{"formula": "elementary step Al(CH3)3Br* → Al(CH3)2Br* + CH3* on the Al-terminated D0₂₃-ZrAl3(110) slab", "xc": "rev-vdW-DF2", "remark": "further bonds break past the saddle", "Al-C distance in the transition state (breaking bond) [Å]": 3.37, "magnitude of the transition state's imaginary frequency (rigid slab) [cm-1]": 68, "net Bader charge on the adsorbate in the transition state [e]": -0.78, "zero-point correction to the forward barrier [eV]": 0.01}